formula, space group, case, functional, result
AlSbSe, P2_1/m, lattice fixed to that of AlBiSe, LDA, theoretical band gap 1.04 eV
Bi4In2CuAu, P3m1, (0001) in-plane biaxial strain of +1%, r²SCAN, lattice constant a 4.573 Å; lattice constant c 12.24 Å; density 9.935 g/cm³; mean distance to the nearest neighbour 2.923 Å; shortest distance from In to its first shell of neighbours 2.879 Å; longest distance from In to its first shell of neighbours 3.453 Å